Simulation summary

monoclinic Fe3PdSb8 [P2/m] was studied in DFT-r2SCAN, where its DOS at EF equals 0.18 per eV per atom.
La2MnCu3Ge4 [P-4m2] was studied in DFT-r2SCAN, where its DOS at EF equals 0.23 per eV per atom.
Within DFT-r2SCAN, orthorhombic Ba4AuN [Cmcm] is found to have a DOS at EF of 0.58 per eV per atom.
Within DFT-r2SCAN, Ag5AuZn4 [C2/m] is found to have a DOS at EF of 0.25 per eV per atom.
monoclinic Zr2FeP2 [C2/m] was studied in DFT-r2SCAN, where its DOS at EF equals 0.20 per eV per atom.
Within DFT-r2SCAN, HfRh6As4 [P-6m2] is found to have a DOS at EF of 0.49 per eV per atom.
Within DFT-r2SCAN, Y4Pd2Ga5 [P2/m] is found to have a DOS at EF of 0.53 per eV per atom.
orthorhombic YNi3B [Imma] was studied in DFT-r2SCAN, where its DOS at EF equals 0.51 per eV per atom.
Within DFT-r2SCAN, trigonal Cr5Se6S2 [P-3m1] is found to have a DOS at EF of 0.28 per eV per atom.
hexagonal Sc5ZrSn3 [P6_3/mcm] was studied in DFT-r2SCAN, where its DOS at EF equals 0.63 per eV per atom.
Within DFT-r2SCAN, Rh4CuAl5 [P4/mmm] is found to have a DOS at EF of 0.21 per eV per atom.
orthorhombic Ag7Al3 [Pmm2] was studied in DFT-r2SCAN, where its DOS at EF equals 0.30 per eV per atom.
trigonal Hf2CoCuSn2 [P3m1] was studied in DFT-r2SCAN, where its DOS at EF equals 0.11 per eV per atom.
orthorhombic LaAu4Ge [Cmcm] was studied in DFT-r2SCAN, where its DOS at EF equals 0.31 per eV per atom.
orthorhombic BaRh2Zn [Pmmn] was studied in DFT-r2SCAN, where its DOS at EF equals 0.83 per eV per atom.
tetragonal SrAu2Al2 [I4/mmm] was studied in DFT-r2SCAN, where its DOS at EF equals 0.49 per eV per atom.